Simulation summary

[PBEsol on r2SCAN geometries] amorphous HfO2 sandwiched between two W(110) electrodes, model's 2 O atoms bonded to three W and one Hf in the amorphous HfO2 in a stack (remark: atoms' shifts narrowly missed their lab check; one small model of the interface; the stack has a lower, rebuilt form; the shift's zero is unsure by a few tenths of an eV): site-averaged initial-state O 1s XPS shift relative to the mean line 3 to 5.5 Å away from the metal in amorphous HfO2 = 1.26 eV, minimum initial-state contribution to the O 1s binding-energy shift, measured from the mean line 3 to 5.5 Å into the amorphous HfO2 from the metal = 1.13 eV, highest O 1s binding energy shift in the initial-state approximation, relative to the average binding energy in amorphous HfO2 at 3–5.5 Å from the metal = 1.38 eV
[r2SCAN+rVV10] HfCp(NMe2)3 adsorbed on bare C54-TiSi2(001), coverage 0.64 per nm², intact (remark: partly dissociated, with a bond stretched by over 18%; the thin slab distorts; the surface is metastable, as it has a lower form): Bader net charge on the adsorbed molecule or its fragments = -0.37 e, change in surface work function due to the adsorbate = -0.46 eV
[binary-encounter-Bethe (BEB) theory on Hartree-Fock orbitals with an ωB97M-V threshold] gaseous SiCpMe2, name: (cyclopentadienyl)dimethylsilicon (remark: not checked against measurements): total ionisation cross section σ_ion for 50 eV electrons = 19.5 Å², total ionisation cross section σ_ion for 70 eV electrons = 20.3 Å², total ionisation cross section σ_ion for 100 eV electrons = 19.5 Å², total ionisation cross section σ_ion for 200 eV electrons = 15.2 Å², total ionisation cross section σ_ion for 500 eV electrons = 8.77 Å², total ionisation cross section σ_ion for 1000 eV electrons = 5.28 Å²
[rev-vdW-DF2] Al(acac)(CH3) adsorbed on Ni(111), acac: acetylacetonate: longest intra-adsorbate C-O bond length = 1.38 Å
[r2SCAN on HSE06 geometries] beta-Si3N4 (P63/m), interstitial H next to interstitial O, charge 0, spin 1/2, about C1 symmetry, nucleus: Si with 4 N at 1.71 to 1.75 Å, 2.94 Å from the atom with the most spin (remark: this charge is never the stable one): net spin within the atom's Voronoi cell = 0.002 electrons
[RPBE//r2SCAN+rVV10] YF3 (010), reaction Y* + F* + Hacac(g) → Y(acac)* + HF(g) at a top Y atom (originally bonded to 8 F), 1.66 nm² cell (remark: not checked against measurements): reaction energy of ligand uptake = 0.75 eV
[r2SCAN ΔSCF on r2SCAN+rVV10 geometries] aminated m-HfO2(001) with 3.8 bridging NH2/nm² and 3.8 bridging OH/nm², surface Hf atom (bonded to 5 O and N, and to N of the adsorbate; 1.1 Å below the adsorbate-free surface's top heavy atom) beside the adsorbed product of the step N-H* + Hf(NMe2)4 → N-Hf(NMe2)3* + HNMe2, coverage 0.95 per nm² (remark: its lab check passed, but had no case like this; the surface is metastable, as it has a lower form; the product may have lower forms; less sure for a transition metal in a compound): Hf 4f7/2 relative binding energy (substrate line set to zero) = -0.23 eV, Hf 4f7/2 CLS in the initial-state approximation, relative to the substrate peak = -0.26 eV, final-state contribution to the Hf 4f7/2 core-level shift relative to the substrate peak = 0.03 eV
[TASK] an O vacancy near the interface of amorphous Al2O3 on amorphous SiO2, 2.1 Å into the amorphous Al2O3 from interface 1, at a site bonded to 3 Al (remark: one site in one model; a metastable level in HSE06; an unsure charge correction; a lower structure may be missing; the same calculation in HSE06 missed its lab check): +2/+1 CTL referenced to the VBM of amorphous Al2O3 = 3.66 eV
[r2SCAN with half a core hole] amorphous phase of In-Ga-Zn-O with 4:1:1 cation stoichiometry, O atom (neighbours Zn at 2.00 Å (which has 4 O), In at 2.11 Å (5 O), In at 2.36 Å (5 O), In at 2.41 Å (5 O)), defect-free, quenched sample 3, 1 eV broadening, energy scale calibrated to ZnO's measured peak (remark: such values missed their lab check; a learned potential made the glass): photon energy at which the O K-edge absorption cross section first reaches 0.25 Mb = 531.20 eV, intensity-weighted mean energy of the O K-edge absorption (528–548 eV) = 538.12 eV, O K-edge XANES peak energy (peak 1 of 2) = 533.4 eV, O K-edge XAS peak position (peak 2 of 2) = 537.9 eV
[r2SCAN+rVV10 with PBEsol's Born charges and ε∞] anatase-phase TiO2 in which 1 Be and 2 Ta replace Ti atoms in a cell of 16 formula units, lowest arrangement found, stress-free, space group P1, the ideal anatase cell's axes a ≤ b, single domain at 0 K and fixed strain (remark: this method missed its lab check; the cell is polar, so this may be a frozen ferroelectric's response): b-axis relative permittivity between −1 and +1 MV/cm = 58.3, induced dipole moment per unit volume along b at 1 MV/cm (dielectrically stiffer sense) = 5.05 μC cm⁻², energy stored per unit volume in a 1 MV/cm field along the stiffer of the ±b directions = 2.50 J/cm³, field-induced polarization at 1 MV/cm along b in the softer sense = 5.09 μC cm⁻², energy stored per unit volume in a 1 MV/cm field along the softer of the ±b directions = 2.51 J/cm³
[DFT-LDA] perovskite (CaTiO3)_8 containing 2 substitutional Sn at Ti positions, one quasi-random cell, stress-free, space group P21, pseudocubic axes a ≤ b ≤ c, single domain at 0 K and fixed strain (remark: the same calculation in r2SCAN+rVV10 missed its lab check; functionals disagree over twofold along one direction; the cell is polar, so this may be a frozen ferroelectric's response; r2SCAN+rVV10 overestimates undoped CaTiO3's permittivity): ⟨ε_s⟩ = 256, static dielectric constant along a = 403, static dielectric tensor component ε_bb = 194, ε_c(0) = 171
[LC-ωPBE-D3(BJ)/SMD//B3LYP-D4 with no outer waters and a literature proton hydration energy] the aqueous equilibrium CH4O3S ⇌ CH3O3S⁻ + H⁺, ligand, in any protonation state: methanesulfonate (remark: the same calculation in ωB97M-V/SMD missed its lab check; the method's mean absolute error on like measurements is 3.8 log units): acid dissociation constant (pKa) at 25 °C = -4.2
[ωB97M-V without VV10//ωB97X-D3(BJ)] gaseous Al(iPr)Cl2, name: dichloro(isopropyl)aluminium (remark: not checked against measurements): static electronic polarizability (α_xx + α_yy + α_zz)/3 = 13.3 Å3
[r2SCAN meta-GGA] BN (F-43m), slip by 1/2[1-10] on (111), in the shuffle set, with 2×10²⁰ free electrons per cm³: slip vector magnitude = 2.552 Å
[a collision-limit estimate on CCSD(T)//PBE0-D3(BJ)] the gas-phase reaction AuMe(PF3) → AuMe + PF3 (remark: not checked against measurements): log₁₀ of the upper-bound high-pressure-limit rate coefficient in s⁻¹ at 200 °C = 2.9, log₁₀ of the upper-bound high-pressure-limit rate coefficient in s⁻¹ at 300 °C = 5.5, log₁₀ of the upper-bound high-pressure-limit rate coefficient in s⁻¹ at 400 °C = 7.3
[r2SCAN+rVV10 with its own Born charges and ε∞] perovskite LaYO3, stress-free, space group Pnma, pseudocubic axes a ≤ b ≤ c, single domain at 0 K and fixed strain: static dielectric constant along a = 29.3, static dielectric tensor component ε_bb = 29.3, ε_c(0) = 53.8